{"compound": "gaseous HfF4(CO)", "system": "name: carbonyltetrafluorohafnium", "method": "ωB97M-V//ωB97X-D3(BJ)", "remark": "not checked against measurements; DFT may falsely share the charge between the ion's pieces", "adiabatic ionization energy (the cation is in loosely held pieces) [eV]": 12.44}
{"compound": "gaseous [AlBr3]2", "system": "name: aluminium tribromide dimer", "method": "r²SCAN-D4//ωB97X-D3(BJ)", "adiabatic ionization energy [eV]": 9.42}
{"compound": "gaseous RhFCl", "system": "name: chlorofluororhodium", "method": "B2GP-PLYP-D3(BJ)//ωB97X-D3(BJ)", "remark": "not checked against measurements; a ground state's spin is unsure", "adiabatic ionization energy [eV]": 10.44}
{"compound": "gaseous SeMe2", "system": "name: dimethylselenium", "method": "ωB97M-V//ωB97X-D3(BJ)", "remark": "not checked against measurements", "adiabatic ionization energy [eV]": 8.22}
{"compound": "gaseous Si(OMe)(OiPr)", "system": "name: isopropoxo(methoxo)silicon", "method": "ωB97M-V//ωB97X-D3(BJ)", "remark": "not checked against measurements", "adiabatic ionization energy [eV]": 8.40}
{"compound": "gaseous ReBr5", "system": "name: rhenium pentabromide", "method": "B2GP-PLYP-D3(BJ)//ωB97X-D3(BJ)", "remark": "not checked against measurements", "adiabatic ionization energy [eV]": 8.59, "vertical electron affinity [eV]": 3.11, "adiabatic electron affinity [eV]": 3.64, "anion vertical detachment energy [eV]": 4.01}
{"compound": "gaseous FeBr(CO)4", "system": "name: bromotetracarbonyliron", "method": "r²SCAN-D4//ωB97X-D3(BJ)", "remark": "not checked against measurements; a ground state's spin is unsure", "adiabatic ionization energy [eV]": 8.34}
{"compound": "gaseous Nb(O)H2", "system": "name: dihydridooxoniobium", "method": "PBE0-D3(BJ)//ωB97X-D3(BJ)", "remark": "not checked against measurements; a ground state's spin is unsure", "adiabatic ionization energy (the cation is rearranged) [eV]": 7.86}
{"compound": "gaseous Al(GeH3)Cl", "system": "name: chloro(germyl)aluminium", "method": "ωB97M-V//ωB97X-D3(BJ)", "remark": "not checked against measurements", "adiabatic ionization energy [eV]": 6.69}
{"compound": "gaseous IrO2Br2", "system": "name: dibromodioxoiridium", "method": "PBE0-D3(BJ)//ωB97X-D3(BJ)", "remark": "not checked against measurements", "adiabatic ionization energy [eV]": 9.52, "vertical electron affinity [eV]": 3.01, "adiabatic electron affinity [eV]": 4.02, "anion vertical detachment energy [eV]": 4.83}
{"compound": "gaseous AlMe(iPr)", "system": "name: isopropyl(methyl)aluminium", "method": "B2GP-PLYP-D3(BJ)//ωB97X-D3(BJ)", "adiabatic ionization energy [eV]": 5.99}
{"compound": "gaseous LaF2", "system": "name: lanthanum difluoride", "method": "B2GP-PLYP-D3(BJ)//ωB97X-D3(BJ)", "remark": "this method's mean absolute error is over its lab check's limit", "adiabatic ionization energy [eV]": 5.70}
{"compound": "gaseous NHBr", "system": "name: bromohydridonitrogen", "method": "CCSD(T)//ωB97X-D3(BJ)", "remark": "not checked against measurements; a ground state's spin is unsure", "adiabatic ionization energy [eV]": 10.21}
{"compound": "gaseous SeH(NEtMe)", "system": "name: (ethylmethylamido)hydridoselenium", "method": "ωB97M-V//ωB97X-D3(BJ)", "remark": "not checked against measurements; the ion is at best metastable", "adiabatic ionization energy [eV]": 7.60}
{"compound": "gaseous CrS3", "system": "name: chromium trisulfide", "method": "CCSD(T)//ωB97X-D3(BJ)", "remark": "not checked against measurements; a large triples correction", "adiabatic ionization energy (the cation is rearranged) [eV]": 7.99}
{"compound": "gaseous GeH2Cl2", "system": "name: dichlorogermane", "method": "PBE0-D3(BJ)//ωB97X-D3(BJ)", "remark": "not checked against measurements", "adiabatic ionization energy [eV]": 10.74, "adiabatic electron affinity [eV]": 1.02, "anion vertical detachment energy [eV]": 2.98}
{"compound": "gaseous RuS", "system": "name: ruthenium monosulfide", "method": "B2GP-PLYP-D3(BJ)//ωB97X-D3(BJ)", "remark": "not checked against measurements; a ground state's spin is unsure", "adiabatic ionization energy [eV]": 8.42}
{"compound": "gaseous InCl(NEt2)", "system": "name: chloro(diethylamido)indium", "method": "PBE0-D3(BJ)//ωB97X-D3(BJ)", "remark": "not checked against measurements; the ion is at best metastable", "adiabatic ionization energy [eV]": 6.93}
{"compound": "gaseous TiO", "system": "name: titanium monoxide", "method": "B2GP-PLYP-D3(BJ)//ωB97X-D3(BJ)", "remark": "this method's mean absolute error is over its lab check's limit", "adiabatic ionization energy [eV]": 6.81}
{"compound": "gaseous AlFCl", "system": "name: chlorofluoroaluminium", "method": "ωB97M-V//ωB97X-D3(BJ)", "adiabatic ionization energy [eV]": 8.11}
{"compound": "gaseous SO3", "system": "name: sulfur trioxide", "method": "PBE0-D3(BJ)//ωB97X-D3(BJ)", "remark": "not checked against measurements", "adiabatic ionization energy [eV]": 12.72, "vertical electron affinity [eV]": 0.63, "anion vertical detachment energy [eV]": 3.54}
{"compound": "gaseous Al(tBu)2", "system": "name: bis(tert-butyl)aluminium", "method": "ωB97M-V//ωB97X-D3(BJ)", "adiabatic ionization energy [eV]": 5.73}
{"compound": "gaseous FeF2(CO)3", "system": "name: tricarbonyldifluoroiron", "method": "r²SCAN-D4//ωB97X-D3(BJ)", "remark": "not checked against measurements; a ground state's spin is unsure", "adiabatic ionization energy [eV]": 8.55, "adiabatic electron affinity [eV]": 3.27, "anion vertical detachment energy [eV]": 3.25}
{"compound": "gaseous CH2OH", "system": "name: hydroxymethyl radical", "method": "CCSD(T)//ωB97X-D3(BJ)", "adiabatic ionization energy [eV]": 7.51}